formula, case, theory, remark, result
dissociation of adsorbed HF into adsorbed F and H on the Si-terminated (112) surface of tetragonal WSi2 precovered with 16.9 F per nm², simulation cell of 1.24 nm² in the surface plane, harmonic transition-state theory on optB88-vdW//rev-vdW-DF2, the same calculation in rev-vdW-DF2 missed its lab check on clean surfaces' barriers; the surface itself rearranges; the layer has a lower arrangement that the search missed; may include a further rebuilding of the surface, log10 kf(200 °C) in s⁻¹ 1.7; log10 kf(300 °C) in s⁻¹ 3.3; log10 kf(400 °C) in s⁻¹ 4.4
CH3 adsorbate on Ru(0001) predosed with 1.3 dmpd per square nanometre, "1.59 nm² cell, dmpd: 2,4-dimethylpentadienyl", rev-vdW-DF2, this method missed its lab check on clean surfaces; the clean surface's cell may differ in width, "E_ads − E_ads(clean surface), positive if weaker 0.17 eV"
bare Ti(0001) slab, "surface Ti atom (bonded to 10 Ti, and to 2 C, 2 O and Mo of the adsorbate; 0.1 Å below the adsorbate-free surface's top heavy atom) beside reacted Mo(CO)6 (split into C4MoO4 (on Ti), C (on Ti), O (on Ti) and CO (on Ti)), adsorption density 0.84 nm⁻²", r2SCAN on r2SCAN+rVV10 geometries, other products may be lower, "atoms-in-molecules (AIM) charge on Ti in the ground state 0.91 e; Ti Bader charge (core-hole state, incl. hole charge) 0.40 e"
"In2O3:P (Ia-3, [P] = 9.5×10²⁰ cm⁻³, 3.12% of In sites)", "periodic supercell, dopant charge state q = 0, site next to 6 O, undoped r2SCAN cell parameters, site point group 2, SOC not included", r2SCAN, not checked against measurements, "Fermi velocity relative to that of the undoped band, corrected for supercell zone folding 0.98; band-unfolding weight on the Fermi surface 89 %; P-projected weight of the band at EF 0.5 %; pre-doping band weight on the replaced atom at EF 1.7 %"
amorphous In-Ga-Zn-O (In:Ga:Zn = 2:1:3), "Ga atom (bonded to 5 O at 1.81 to 2.24 Å), sample 5, generated by quenching, no defect introduced", r2SCAN with semicore states, such values missed their lab check; a learned potential made the glass, C_Q (e²qQ/h) of ⁷¹Ga -30.6 MHz
bare (10-10) face of GaN, "N atom (in C4H13N2Si; bonded to 2 C and Si, and to Ga of the surface) of reacted SiH(NMe2)3 (split into C4H13N2Si (on Ga and N) and C2H6N (on Ga)), adsorption density 1.01 nm⁻²", PBEsol ΔSCF on r2SCAN+rVV10 geometries, not checked against measurements; other products may be lower, ΔEB(N 1s) relative to gas-phase 3DMAS (N bound to 2 C and Si) 0.79 eV
bare m-ZrO2(-111) surface, "surface Zr atom (bonded to 6 O, and to Cl of the adsorbate; 1.3 Å below the adsorbate-free surface's top heavy atom; one of 4 alike) beside reacted WCl6 (split into Cl5W (on O and Zr) and Cl (on Zr)), adsorption density 0.75 nm⁻²", PBEsol ΔSCF on r2SCAN+rVV10 geometries, "its lab check passed, but had no case like this; its calibration, in a metal, may not carry over; other products may be lower; less sure for a transition metal in a compound", "EB(Zr 3d5/2) (adsorbate-free surface E_vac = 0, calibrated to one experimental line) 186.41 eV"
Cu-site Zn at the Al-terminated θ-CuAl2(001)–BLG coincidence interface, "lowest-energy site, 1 solute per 1.08 nm², 3:20 surface-cell match, 15° rotation, graphene strained 3.5% and -0.4%", r2SCAN+rVV10, "an idealized interface, with no sites tried inside the graphene", nearest Al neighbour distance from the Zn solute 2.55 angstrom; nearest Cu neighbour distance from the Zn solute 2.57 angstrom; Voronoi cell volume of the Zn solute 15.9 Å³
"initially bare tetragonal SrTiO3(001), TiO2-ended, after adsorbing 2.5 HBr per nm²", 1.21 nm² cell, r2SCAN+rVV10, "a rebuilt layer, which a real surface needn't reach", "q_H from Bader charge analysis, averaged over added H with 1 O in the first coordination shell 0.61 e; average H–O bond length of added H bonded to 1 O 0.979 angstrom"
gas-phase reaction Hf(NH2)Cl3 + NH3 → Hf(NH2)2Cl2 + HCl, -, PW6B95-D3(BJ)//ωB97X-D3(BJ), the same calculation in ωB97M-V missed its lab check on transition metals' reaction enthalpies, enthalpy of reaction at 298 K 86.5 kJ/mol
an extra Na atom in amorphous NbN, "relaxed from the largest voids, mean over sites", r2SCAN, a learned potential made the glass, QTAIM charge of Na at the saddle point of the hop with the smallest migration barrier 0.79 e; QTAIM atomic volume of Na at the saddle point of the hop with the smallest migration barrier 6.8 Å³; m_Na at the transition state (TS) of the lowest-barrier hop 0 μB; distance between Na and the closest neighboring atom at the saddle point of the lowest-barrier jump 2.11 angstrom
GaN (P63mc) with P on 2.78% of the N sites (1.2×10²¹ cm⁻³), "periodic array of neutral dopants, at the undoped r2SCAN lattice, no spin-orbit coupling", TASK on r2SCAN geometries, not checked against measurements, "CB velocity ratio (doped/undoped, corrected for zone folding, at the EF expected for 1 e⁻ per dopant) 0.99; Bloch spectral weight of the unfolded CB where EF would lie if each dopant donated one electron 95 %; P character of the conduction band at the Fermi level corresponding to one electron per dopant 0.8 %; wavefunction weight of the undoped conduction band on the replaced atom, at the nominal Fermi level for one electron per impurity atom 1.8 %"
SiO2 on Si(111) (model 2), "Si dangling bond (backed by three Si, a centre of the Pb family) (charge +1; 1.5 Å into the Si from the interface; nearest its centre are Si at 0.0 Å, Si at 2.3 Å and Si at 2.3 Å) in a stack", PBEsol on HSE06 geometries, atoms' shifts narrowly missed their lab check; one small model of the interface, "initial-state ΔBE(Si 2p) due to the defect (avg. of 4 atoms, 3.9 Å from defect center) 0.38 eV; initial-state O 1s binding energy shift due to the defect, for a single atom 3.9 Å from the defect centre 0.33 eV; initial-state Si 2p binding energy shift due to the defect, for a single atom 4.0 Å from the defect centre 0.37 eV; initial-state O 1s binding energy shift due to the defect, for a single atom 4.0 Å from the defect centre 0.32 eV; initial-state ΔBE(Si 2p) due to the defect (avg. of 2 atoms, 4.1 Å from defect center) 0.33 eV"
SiHI2 adsorbed at 2.9 PF3 nm⁻² precoverage on the Ni-terminated δ-Ni2Si(100) surface (axes b<a<c), simulation cell of 1.05 nm² in the surface plane, rev-vdW-DF2, "the layer rearranges into a higher form than its reference, and a lower one may exist", net charge of the adsorbed species by Bader analysis 0.23 e; Δφ on adsorption -0.34 eV; ω_max of the adsorbate (harmonic) 2112 cm⁻¹
gas-phase reaction Fe(Me-amd)3 → Fe(Me-amd)2 + Me-amd, "Me-amd: N,N'-dimethylacetamidinato", a collision-limit estimate on r2SCAN-D4//PBE0-D3(BJ), not checked against measurements; a ground state's spin is unsure, "maximum possible log10 k∞ at 300 °C, k∞ in s⁻¹ 0.6"
amorphous SiO2 with 1.4 free OH per nm², "etch step (*O)3Si(OH) + HF(g) + NH3(g) → (*O)3SiF + H2O(g) + NH3(g) (HF replacing OH, with NH3 as the proton's relay), at the Si that starts bonded to O at 1.62, O at 1.63, O at 1.65 and O at 1.66 Å, whose 1.62 Å bond breaks, 1.45 nm² cell", RPBE//r2SCAN+rVV10, "not checked against measurements; one patch of a glass that a learned potential made; one site of one small amorphous model; the surface is metastable, as it has a lower form", E(slab with both reactants co-adsorbed) − E(slab) − ΣE(isolated molecules) -0.78 eV; ΔE (separated reactants → separated products) -0.43 eV; reaction energy before product desorption (relative to isolated reactants) -0.20 eV; combined desorption energy of the two volatile products -0.23 eV